Calculated properties

When an ordered monolayer of the carboxylic acid C13H26O2 (R-COOH → RCOO* + H*, R = dodecyl, H* on a surface anion) on bare hexagonal La2O3(0001) (2.99 molecules per nm², 2 per cell) is calculated with rev-vdW-DF2 (remark: this kind of calculation missed its lab check; such tilts were far too large; includes a rearrangement of the surface), the mean tilt of the tails from the surface normal is 59 degrees. We ran rev-vdW-DF2 on an ordered monolayer of the alkyne C8H6 (R-C≡CH → RCC* + ½ H2, R = phenyl) on pristine Pt(111) (5 molecules per nm², 2 per cell) (remark: this kind of calculation missed its lab check; such tilts were far too large; includes a rearrangement of the surface) and found that its mean tilt of the tails from the surface normal is 14.5 degrees. We ran rev-vdW-DF2 on an ordered monolayer of the carboxylic acid C12H25NO2 (R-COOH → RCOO* + ½ H2, R = 11-aminoundecyl) on pristine Au(111) (3.92 molecules per nm², 2 per cell) (remark: this kind of calculation missed its lab check; such tilts were far too large; without the herringbone reconstruction) and found that its mean tilt of the tails from the surface normal is 50 degrees. We ran rev-vdW-DF2 on an ordered monolayer of the carboxylic acid C7H5F9O2 (R-COOH → RCOO* + H*, R = 1H,1H,2H,2H-perfluorohexyl, H* on a surface anion) on clean (0001) facet of α-phase Al2O3 (2.04 molecules per nm², 2 per cell) (remark: this kind of calculation missed its lab check; such tilts were far too large; includes a rearrangement of the surface; a surface atom has sunk, which raises the work function, and another form may be as low) and found that its mean tilt of the tails from the surface normal is 70.5 degrees. We ran rev-vdW-DF2 on an ordered monolayer of the thiol C12H10S (R-SH → RS* + H*, R = biphenyl-4-yl, H* on a surface anion) on bare (10-10)-oriented AlN surface (2.59 molecules per nm², 2 per cell) (remark: this kind of calculation missed its lab check; such tilts were far too large) and found that its mean tilt of the tails from the surface normal is 56.5 degrees. When an ordered monolayer of the thiol C12H23F3S (R-SH → RS* + ½ H2, R = 12,12,12-trifluorododecyl) on bare (110)-oriented RuAl surface (3.19 molecules per nm², 2 per cell) is calculated with rev-vdW-DF2 (remark: this kind of calculation missed its lab check; r2SCAN+rVV10's magnetism here may be an artefact; such tilts were far too large), the mean tilt of the tails from the surface normal is 56 degrees. We ran rev-vdW-DF2 on an ordered monolayer of the thiol C6H5F9S (R-SH → RS* + H*, R = 1H,1H,2H,2H-perfluorohexyl, H* on a surface anion) on bare anatase TiO2(101) (3.45 molecules per nm², 2 per cell) (remark: this kind of calculation missed its lab check; such tilts were far too large; protons moved, so the layer isn't quite the equation's product) and found that its mean tilt of the tails from the surface normal is 35 degrees. We ran rev-vdW-DF2 on an ordered monolayer of the carboxylic acid C13H10O2 (R-COOH → RCOO* + H*, R = biphenyl-4-yl, H* on a surface anion) on bare (10-10)-oriented GaN surface (2.43 molecules per nm², 2 per cell) (remark: this kind of calculation missed its lab check; such tilts were far too large) and found that its mean tilt of the tails from the surface normal is 61 degrees. When an ordered monolayer of the carboxylic acid C13H10O2 (R-COOH → RCOO* + ½ H2, R = biphenyl-4-yl) on bare Rh(111) (4.02 molecules per nm², 2 per cell) is calculated with rev-vdW-DF2 (remark: this kind of calculation missed its lab check; such tilts were far too large), the mean tilt of the tails from the surface normal is 10.5 degrees. When an ordered monolayer of the alcohol C4H10O (R-OH → RO* + H*, R = butyl, H* on a surface anion) on bare rutile GeO2(110) (4.2 molecules per nm², 3 per cell) is calculated with rev-vdW-DF2 (remark: this kind of calculation missed its lab check; sensitive to the slab's thickness; such tilts were far too large; protons moved, so the layer isn't quite the equation's product), the mean tilt of the tails from the surface normal is 34.7 degrees. When an ordered monolayer of the amine C10H6F17N (R-NH2 → RNH2*, R = 1H,1H,2H,2H-perfluorodecyl) on bare m-ZrO2(001) surface (2.48 molecules per nm², 2 per cell) is calculated with rev-vdW-DF2 (remark: this kind of calculation missed its lab check; such tilts were far too large; includes a rearrangement of the surface), the mean tilt of the tails from the surface normal is 52 degrees. We ran rev-vdW-DF2 on an ordered monolayer of the alcohol C8H18O (R-OH → RO* + ½ H2, R = octyl) on pristine Ta(110) (5.21 molecules per nm², 2 per cell) (remark: this kind of calculation missed its lab check; such tilts were far too large) and found that its mean tilt of the tails from the surface normal is 25.5 degrees.